DFT results

triclinic AgMnInTe₃ (P1) / hybrid DFT (HSE06) / computed widest gap near the Fermi level: 1.277 eV / computed gap between filled and empty levels: 1.277 eV / largest spin moment on one atom: 4.464 μB
tetragonal MgZrN₂ (I4₁/amd), (101)-oriented surface, 4.0 Å thick film / DFT-PBEsol / surface energy: 1.50 J/m2
MoSi2-type Cr₂Al, Na at the Cr position, 1 out of 18 / DFT (LDA) (remark: doubtful: it includes the strain energy of another functional's geometry) / substitution energy: 3.76 eV
tetragonal NaAlH₄, (101)-oriented surface, 9.0 Å thick film / r²SCAN+D3(BJ)-ATM / electron affinity: 0.72 eV
Y3CBi (P4/mbm), (100) surface, 6.9 Å film / DFT (r2SCAN) / computed band gap: 0.00 eV
RbScCr2O8 (C2/m) / DD-RSH-CAM / computed widest gap near the Fermi level: 5.828 eV / computed gap between filled and empty levels: 5.828 eV
Hf4VN4 (I4/m), (100) surface, 10.3 Å film / PET-OMat-S (machine-learned potential) / surface energy: 1.64 J/m2
TaMoN (P4/nmm), (110) surface, 6.5 Å film / r²SCAN+SOC / work function: 3.79 eV